Calculated properties

compound & space group & case & functional & remark & ω$_{max}$(Γ) [cm-1] \\
\hline
Na3LiH4S4 & P1 & - & DFT (r2SCAN) & without LO-TO splitting & 2663 \\
V3Mo2Ru & P4/mmm & - & PET-OMAD-S (machine-learned potential) & without LO-TO splitting & 313 \\
Hg$_3$MgSSe$_2$Te & Cm, no. 8 & ε$_{biax}$ = +2.4% in the (100) plane, all other strains zero & SevenNet-l3i5+D3(BJ) (machine-learned potential) & without LO-TO splitting & 284 \\
Cu$_2$LuMg & Fm-3m, no. 225 & - & DFT-LDA & without LO-TO splitting & 251 \\
rhombohedral nickel trifluoride & R-3c, no. 167 & - & DFT (r2SCAN) & without LO-TO splitting & 574 \\
NiNb$_5$ & Cmmm, no. 65 & -1% (001) biaxial strain & MACE-MPA-0 (machine-learned potential) & without LO-TO splitting & 211 \\
Bi$_2$SnZn & I-42d, no. 122 & uniaxial [001] strain of -1.5% & PET-OMat-S (machine-learned potential) & without LO-TO splitting & 158 \\
YBS$_3$ & C2/m, no. 12 & ε$_{biax}$ = +2.25% in the (001) plane, all other strains zero & DFT (r2SCAN) & without LO-TO splitting & 652 \\